Computed values

orthorhombic platinum(IV) fluoride (Fdd2) by r²SCAN (remark: signs depend on the cell's orientation) => ionic contribution to the clamped EO tensor element r51 -1.11 pm/V, ionic contribution to the clamped EO tensor element r13 -0.24 pm/V, ionic contribution to the clamped EO tensor element r42 -1.09 pm/V, ionic contribution to the clamped EO tensor element r23 -0.16 pm/V, ionic contribution to the clamped EO tensor element r33 -1.01 pm/V